First-principles data

Crystal; Space group; Functional; Result
monoclinic NaHTe; P2_1/m, monoclinic; PBEsol; "softest optical mode frequency at q = 0 (negative if unstable) -135.6 cm^-1; average ε∞ 4.923; directionally averaged long-wavelength refractive index 2.219"
Ti2PdRh5; I4/mmm; PET-OMAD-S (machine-learned potential); softest optical mode frequency at q = 0 (negative if unstable) 98.63 cm^-1